Calculated properties

r²SCAN+rVV10 predicts that glassy Ge25Sb14Se55Te6 (remark: a learned potential made the glass; its conductivities tend to be high) has a Cahill-Pohl lower limit to the thermal conductivity at 300 K of 0.29 W/(m·K), a Cahill–Pohl κ_min(T → ∞) of 0.29 W/(m·K), a v_L of 2.42 km s⁻¹ and a transverse sound velocity v_t of 1.33 km s⁻¹.

r²SCAN+rVV10 gives glassy Si0.95Al0.05O1.34N0.423 (remark: a learned potential made the glass) a Cahill-Pohl lower limit to the thermal conductivity at 300 K of 1.2 W/(m·K), a Cahill–Pohl κ_min(T → ∞) of 1.5 W/(m·K), a v_L of 7.05 km s⁻¹ and a transverse sound velocity v_t of 4.10 km s⁻¹.

r²SCAN+rVV10 predicts that amorphous Ge15Te50S35 (remark: a learned potential made the glass; the alloy has partly unmixed; its conductivities tend to be high) has a Cahill-Pohl lower limit to the thermal conductivity at 300 K of 0.26 W/(m·K), a Cahill–Pohl κ_min(T → ∞) of 0.27 W/(m·K), a v_L of 2.30 km s⁻¹ and a transverse sound velocity v_t of 1.26 km s⁻¹.

r²SCAN+rVV10 predicts that glassy N40Si35H25 (ρ = 2.062 g/cm³) (remark: a learned potential made the glass) has a Cahill-Pohl lower limit to the thermal conductivity at 300 K of 1.3 W/(m·K), a Cahill–Pohl κ_min(T → ∞) of 1.6 W/(m·K), a v_L of 7.20 km s⁻¹ and a transverse sound velocity v_t of 4.33 km s⁻¹.

r²SCAN+rVV10 predicts that glassy Ge35Sb21S31Te13 (remark: a learned potential made the glass; its conductivities tend to be high) has a Cahill-Pohl lower limit to the thermal conductivity at 300 K of 0.37 W/(m·K), a Cahill–Pohl κ_min(T → ∞) of 0.38 W/(m·K), a v_L of 2.90 km s⁻¹ and a transverse sound velocity v_t of 1.64 km s⁻¹.

r²SCAN+rVV10 predicts that amorphous Hf57Si35Mg8 oxide (remark: a learned potential made the glass) has a Cahill-Pohl lower limit to the thermal conductivity at 300 K of 0.91 W/(m·K), a Cahill–Pohl κ_min(T → ∞) of 1.0 W/(m·K), a v_L of 4.78 km s⁻¹ and a transverse sound velocity v_t of 2.58 km s⁻¹.

r²SCAN+rVV10 gives glassy P10Te90 (remark: a learned potential made the glass; its conductivities tend to be high) a Cahill-Pohl lower limit to the thermal conductivity at 300 K of 0.23 W/(m·K), a Cahill–Pohl κ_min(T → ∞) of 0.24 W/(m·K), a v_L of 2.21 km s⁻¹ and a transverse sound velocity v_t of 1.18 km s⁻¹.

r²SCAN+rVV10 gives amorphous Sn63Ge27Zn10 oxide (remark: a learned potential made the glass) a Cahill-Pohl lower limit to the thermal conductivity at 300 K of 0.94 W/(m·K), a Cahill–Pohl κ_min(T → ∞) of 1.0 W/(m·K), a v_L of 4.96 km s⁻¹ and a transverse sound velocity v_t of 2.61 km s⁻¹.

r²SCAN+rVV10 gives glassy Sb21As10Se69 (remark: a learned potential made the glass; its conductivities tend to be high) a Cahill-Pohl lower limit to the thermal conductivity at 300 K of 0.26 W/(m·K), a Cahill–Pohl κ_min(T → ∞) of 0.26 W/(m·K), a v_L of 2.22 km s⁻¹ and a transverse sound velocity v_t of 1.16 km s⁻¹.

r²SCAN+rVV10 predicts that glassy 43.8ZrO2-26HfO2-26TiO2-4.2Ta2O5 (mol%) (remark: a learned potential made the glass) has a Cahill-Pohl lower limit to the thermal conductivity at 300 K of 1.0 W/(m·K), a Cahill–Pohl κ_min(T → ∞) of 1.1 W/(m·K), a v_L of 5.40 km s⁻¹ and a transverse sound velocity v_t of 2.84 km s⁻¹.

r²SCAN+rVV10 predicts that glassy Ge5S48Te47 (remark: a learned potential made the glass; its conductivities tend to be high) has a Cahill-Pohl lower limit to the thermal conductivity at 300 K of 0.27 W/(m·K), a Cahill–Pohl κ_min(T → ∞) of 0.27 W/(m·K), a v_L of 2.30 km s⁻¹ and a transverse sound velocity v_t of 1.24 km s⁻¹.

r²SCAN+rVV10 gives glassy Si38Se62 (remark: a learned potential made the glass; its conductivities tend to be high) a Cahill-Pohl lower limit to the thermal conductivity at 300 K of 0.29 W/(m·K), a Cahill–Pohl κ_min(T → ∞) of 0.30 W/(m·K), a v_L of 2.52 km s⁻¹ and a transverse sound velocity v_t of 1.39 km s⁻¹.

r²SCAN+rVV10 gives glassy As35Te53S12 (remark: a learned potential made the glass; its conductivities tend to be high) a Cahill-Pohl lower limit to the thermal conductivity at 300 K of 0.25 W/(m·K), a Cahill–Pohl κ_min(T → ∞) of 0.25 W/(m·K), a v_L of 2.23 km s⁻¹ and a transverse sound velocity v_t of 1.17 km s⁻¹.

r²SCAN+rVV10 gives glassy Ge29Sb12Se37S22 (remark: a learned potential made the glass; its conductivities tend to be high) a Cahill-Pohl lower limit to the thermal conductivity at 300 K of 0.32 W/(m·K), a Cahill–Pohl κ_min(T → ∞) of 0.33 W/(m·K), a v_L of 2.60 km s⁻¹ and a transverse sound velocity v_t of 1.43 km s⁻¹.

r²SCAN+rVV10 predicts that amorphous In50Ga30Ge20 oxide (remark: a learned potential made the glass) has a Cahill-Pohl lower limit to the thermal conductivity at 300 K of 0.92 W/(m·K), a Cahill–Pohl κ_min(T → ∞) of 1.0 W/(m·K), a v_L of 4.99 km s⁻¹ and a transverse sound velocity v_t of 2.52 km s⁻¹.

r²SCAN+rVV10 predicts that glassy 64HfO2-36ZrO2 (mol%) (remark: a learned potential made the glass) has a Cahill-Pohl lower limit to the thermal conductivity at 300 K of 0.96 W/(m·K), a Cahill–Pohl κ_min(T → ∞) of 1.1 W/(m·K), a v_L of 5.13 km s⁻¹ and a transverse sound velocity v_t of 2.64 km s⁻¹.